Simulation summary

rev-vdW-DF2 predicts that SiH3OH* → SiH2OH* + H* on Mo(110) (remark: not checked against measurements) has a reaction energy (each species adsorbed separately) of -0.36 eV.

rev-vdW-DF2 predicts that the reaction tmm* + O* → CH2C(CH)CH2* + OH* on Ru(10-11) (tmm: trimethylenemethane) (remark: not checked against measurements) has a reaction energy (each species adsorbed separately) of 0.46 eV.